Benchmark for Na2SiO2(OH)2·4H2O (P-1)

Formation energy. In the lab it is -720 kcal/mol for Na2SiO3(H2O)5, or -1.487 eV/atom (formation enthalpy, 298 K) and -3048 kJ/mol for Na2SiO3(H2O)5, or -1.504 eV/atom (formation enthalpy). Calculations give -1.513 eV/atom with r2SCAN+rVV10.

Density. Experiment gives 1.749 g/cm³. Calculations give 1.82 g/cm³ with r2SCAN+rVV10.